With PBE, we obtain for TaTiCN (P4/mmm) a DOS within ~0.4 eV of E_F of 0.365 states/eV per atom.
With PBE, we obtain for CsHg2 intermetallic (Fd-3m, #227) (remark: doubtful) a DOS within ~0.4 eV of E_F of 0.703 states/eV per atom.